DFT results

Calculations on monoclinic ScOF (space group P21/c) with r2SCAN yield a magnetic moment per atom of 0.00 μB/atom.
Calculations on Pnma GeSe(001) on P21/c Ba2TiO4(10-1) with r²SCAN+rVV10 with HSE06 band edges yield a valence band offset ΔEv (positive if lower in the substrate) of 2.83 eV and a conduction band offset ΔEc (positive if lower in the substrate) of -1.60 eV.
Calculations on a NiB(010)/Ba5Ta4O15(0001) stack with r²SCAN+rVV10 (remark: this method failed a lab check: work of separation) yield a W_sep of 0.479 J m-2.
With r²SCAN+rVV10 with HSE06 band edges, we obtain for a Zr(10-11)/TiO2(110) (P4_2/mnm) Schottky contact (remark: this method failed a lab check: a barrier's change between two metals on one substrate) an n-type Schottky barrier height of 0.375 eV and a p-type Schottky barrier height of 3.00 eV.
Calculations on a hexagonal YSi2(10-10)/Sc2Te3(001) Schottky contact with r²SCAN+rVV10 with HSE06 band edges (remark: this method failed a lab check: a barrier's change between two metals on one substrate) yield an n-type Schottky barrier height of 0.397 eV and a p-type Schottky barrier height of -0.0685 eV.
With r²SCAN+rVV10, we obtain for an InGaAs2(100) [zincblende (110)]/rhombohedral BaTiO3(11-20) stack a W_sep of 1.09 J m-2, a shortest interatomic distance across the interface of 2.20 Å and an interfacial dipole energy of 1.25 eV.
With r2SCAN, we obtain for L12 yttrium trialuminide (space group Pm-3m, cubic) an average volume per atom of 19.1 Å3/atom.
Calculations on P4/mmm TaRu(110) on Fm-3m Co(111) with r²SCAN+rVV10 yield a W_sep of 4.91 J m-2, a shortest interatomic distance across the interface of 2.44 Å and a ΔΦ (film relative to the substrate) of -0.453 eV.
Calculations on a Ni3S2(10-11)/BaWO4(001) stack with r²SCAN+rVV10 (remark: this method failed a lab check: work of separation) yield a W_sep of 0.792 J m-2.
With r²SCAN+rVV10 with HSE06 band edges, we obtain for a hexagonal YSi2(11-20)/polar orthorhombic ZrO2(110) Schottky contact, lattice match 3 (remark: this method failed a lab check: a barrier's change between two metals on one substrate) an n-type Schottky barrier height of 1.33 eV and a p-type Schottky barrier height of 4.17 eV.
With r²SCAN+rVV10, we obtain for a MgNb2O6(100)/WSe2(0001) stack a W_sep of 0.467 J m-2, a shortest interatomic distance across the interface of 2.66 Å and an interfacial dipole energy of -0.00538 eV.
With r²SCAN+rVV10, we obtain for Fm-3m TiN(100) on Pbcm CaNb2O4(100) a shortest interatomic distance across the interface of 2.19 Å and an interfacial dipole energy of -0.499 eV.
With r²SCAN+rVV10, we obtain for a Hf3Te2(001)/Mg4Nb2O9(0001) stack a shortest interatomic distance across the interface of 3.03 Å and an interfacial dipole energy of -0.145 eV.
Calculations on a TiGe2(010)/Hf2S(0001) stack with r²SCAN+rVV10 yield a W_sep of 3.48 J m-2, a shortest interatomic distance across the interface of 2.61 Å and a ΔΦ (film relative to the substrate) of 0.179 eV.
Calculations on the 2D heterostructure MoSeS/PtSe2 with r²SCAN+rVV10 with HSE06 band edges yield a conduction band offset ΔEc (positive if lower in the bottom layer) of -0.226 eV.
Calculations on cubic tantalum(IV) carbide with r²SCAN+rVV10 yield a magnetic moment per atom of 0.00 μB/atom.